[HSE06] FrLi3S2 in No. 164, +1% biaxial strain in the (10-10) plane: calculated E_gap = 3.48 eV
[PBEsol] YZrPd2 in Amm2: calculated E_gap = 0.00 eV
[HSE06] NPSr3 in No. 8: calculated E_gap = 1.12 eV
[HSE06] double perovskite AlO6Sr2Ta in No. 225, +3% biaxial strain in the (110) plane, other dimensions held: calculated E_gap = 4.99 eV
[r2SCAN] NbPtSe6Ti in No. 156: calculated E_gap = 0.00 eV
[vdW-DF-cx] Al2GaP3 in No. 156, -2.4% biaxial strain in the (0001) plane: calculated E_gap = 1.25 eV
[B3PW91] CdF6Tl2Zn in No. 123, at 4 GPa (remark: doubtful: the step to a band edge, which was taken from another method's bands, may not hold here): calculated E_gap = 5.27 eV
[HSE06+D3(BJ)] AlBiBrS4Sb in No. 8, -0.8% biaxial strain in the (001) plane: calculated E_gap = 2.17 eV